Formula & Symmetry & Case & Method & Result \\
\hline
AgPdTi$_{4}$ & Cmmm & - & DFT-PBEsol & near-Fermi-level density of states (DOS, window half-width ≈ 0.2 eV) 0.584 states/eV per atom; polycrystalline shear modulus in the Voigt-Reuss-Hill approximation 54.77 GPa; isotropic Young's modulus in the Voigt–Reuss–Hill (VRH) scheme 145.4 GPa; ν$_{H}$ 0.327; speed of sound (longitudinal, polycrystalline) 5.531 km/s; S-wave velocity of the polycrystalline material 2.802 km/s \\
Sc$_{2}$PSe & P4/mmm & - & MACE-MPA-0 (machine-learned potential) & elastic stiffness coefficient c$_{44}$ 46.31 GPa; ν$_{H}$ 0.218; speed of sound (longitudinal, polycrystalline) 6.393 km/s; S-wave velocity of the polycrystalline material 3.838 km/s; Θ$_{D}$ (elastic) 471.0 K \\
Al$_{2}$GaP$_{3}$ & P3m1 & under 0.5 GPa pressure & DFT-PBEsol & lowest zone-center optical phonon frequency (negative if imaginary) 79.31 cm^-1; average lattice thermal conductivity at 300 K 45.31 W m-1 K-1; κ$_{L}$ perpendicular to c at 300 K 50.98 W m-1 K-1; phonon thermal conductivity along the c-axis at 300 K 33.95 W m-1 K-1; average lattice thermal conductivity of the isotopically pure crystal at 300 K 46.35 W m-1 K-1 \\
δ-AuSn & P63/mmc & +1% uniaxial strain along [1-100] & TM & near-Fermi-level density of states (DOS, window half-width ≈ 0.2 eV) 0.336 states/eV per atom; average band velocity magnitude at E$_{F}$ 11.32 10⁵ m/s; energy relative to the unstrained structure -0.782 meV/atom; stress along the uniaxial loading direction (positive for tension) 0.110 GPa \\
CdZnCsBO$_{3}$Cl$_{2}$ & R3 & - & DFT-r2SCAN & CBM effective mass 0.54 m_0 \\
Al$_{2}$Fe$_{3}$Ge & P$\bar{3}$m1 & lattice fixed to that of Fe$_{3}$Al$_{2}$Si & DFT (LDA) & near-Fermi-level density of states (DOS, window half-width ≈ 0.2 eV) 0.886 states/eV per atom; spin polarisation in the vicinity of the Fermi level -40.50 %; max. atomic spin moment m$_{s}$ 0.392 Bohr magnetons \\
kotulskite (PdTe) & - & biaxial ε$_{∥}$ = -0.5%, (0001) plane & TPSS & near-Fermi-level density of states (DOS, window half-width ≈ 0.2 eV) 0.517 states/eV per atom; average band velocity magnitude at E$_{F}$ 5.790 10⁵ m/s; energy relative to the unstrained structure 0.584 meV/atom; average in-plane normal stress (+ tensile, − compressive) -0.810 GPa \\
In$_{2}$ZnMg$_{3}$ & P4/mmm & - & r²SCAN+SOC & near-Fermi-level density of states (DOS, window half-width ≈ 0.2 eV) 0.377 states/eV per atom \\